Q: What does DFT-r2SCAN give for CCsNS (No. 62)?
A: The formation energy is -0.56 eV/atom.
When it is measured, the formation enthalpy is -50 kcal/mol (298 K, thiocyanate).